First-principles data

MnVP2O7 [C2, #5] by r²SCAN+U → mean Bader charge (Mn) 1.61 e, mean Bader charge (V) 1.60 e, mean Bader charge (P) 3.90 e, mean Bader charge (O) -1.57 e
Hf3Pt3Sb4 [I-43d] by r²SCAN → mean Bader charge (Hf) 1.81 e, mean Bader charge (Pt) -1.63 e, mean Bader charge (Sb) -0.13 e
Tl2SbSe3 [C2/m] by r²SCAN+rVV10 → mean Bader charge (Tl) 0.60 e, mean Bader charge (Sb) 1.02 e, mean Bader charge (Se) -0.74 e
LaCuZn [C2/m, #12] by r²SCAN → mean Bader charge (La) 1.30 e, mean Bader charge (Cu) -0.77 e, mean Bader charge (Zn) -0.53 e